We ran DD-PBE0 on HSE06 geometries on interstitial O in cubic Y2O3 (Ia-3) (charge +1, spin 1/2, about C1 symmetry, nucleus: Y with 6 O at 2.16 to 2.32 Å, 2.29 Å from the atom with the most spin) (remark: the isotropic part lacks core polarization) and found that its isotropic ⁸⁹Y hyperfine coupling a is 4.11 MHz and its axial ⁸⁹Y hyperfine coupling b (A∥ = a + 2b) is 0.12 MHz.
When Y_Si in β-Si3N4 (charge +1, spin 1, about Cs symmetry, nucleus: Y with 7 N at 2.20 to 2.91 Å, part of the defect, 4.05 Å from the atom with the most spin) is calculated with PBEsol on HSE06 geometries (remark: the isotropic part lacks core polarization), the isotropic ⁸⁹Y hyperfine coupling a is 0.42 MHz and the axial ⁸⁹Y hyperfine coupling b (A∥ = a + 2b) is -0.09 MHz.
When Y_Si in 4H-SiC (4H polytype, charge 0, spin 1/2, on the quasi-cubic site of Si, about Cs symmetry, nucleus: Y with 5 C at 2.20 to 2.91 Å, part of the defect, 2.23 Å from the atom with the most spin) is calculated with r2SCAN on HSE06 geometries (remark: the isotropic part lacks core polarization), the isotropic ⁸⁹Y hyperfine coupling a is -7.66 MHz and the axial ⁸⁹Y hyperfine coupling b (A∥ = a + 2b) is -13.1 MHz.